compound  symmetry  system  theory  remark  result
tetragonal GaMg8(001) surface  I4/mmm  thickness t = 8.8 Å  r2SCAN+D3(BJ)  doubtful  density of states within about 0.2 eV of the Fermi level 0.484 states/eV per atom
CuIn2La  -  thin (001)-oriented layer, about 11 Å thick, orientation given in the ordered crystal's axes, with gallium in place of the outermost indium  v2-sregTM  -  density of states within about 0.2 eV of the Fermi level 0.706 states/eV per atom
Ta4FePt  P4/mcc  (101) surface, 5.9 Å film  PBEsol  -  density of states within about 0.2 eV of the Fermi level 1.142 states/eV per atom
orthorhombic AuGaZr(110) surface  Pnma  thickness t = 6.9 Å  PBEsol  -  density of states within about 0.2 eV of the Fermi level 0.642 states/eV per atom
Ta2NbRu2Cu  -  (110) film, about 8 Å thick  LDA  -  density of states within about 0.2 eV of the Fermi level 0.674 states/eV per atom
orthorhombic AgBiIn  Immm  -  vdW-DF3-opt1  -  density of states within about 0.2 eV of the Fermi level 0.429 states/eV per atom
tetragonal Nb6Ta(100) surface  I4/mmm  thickness t = 4.9 Å  HSE06  -  density of states within about 0.2 eV of the Fermi level 0.720 states/eV per atom
BaAu2Al3  C2/m  (110) surface, 8.4 Å film  r2SCAN  -  density of states within about 0.2 eV of the Fermi level 0.451 states/eV per atom
AlCuIrNi  -  thin (110)-oriented layer, approximately 8 Å thick, with Ga on the outermost Al sites  r2SCAN  -  density of states within about 0.2 eV of the Fermi level 0.670 states/eV per atom
cubic CoIrSc2(110) surface  Fm-3m  thickness t = 4.4 Å  PBEsol+SOC  -  density of states within about 0.2 eV of the Fermi level 0.796 states/eV per atom; largest spin moment on one atom 0.002 μB
Zr8N2O  C2/m  (010) surface, 7.6 Å film  r2SCAN  -  density of states within about 0.2 eV of the Fermi level 0.715 states/eV per atom
orthorhombic LaNi3Zn2(110) surface  Cmcm  thickness t = 6.1 Å  vdW-DF3-opt2  -  density of states within about 0.2 eV of the Fermi level 0.690 states/eV per atom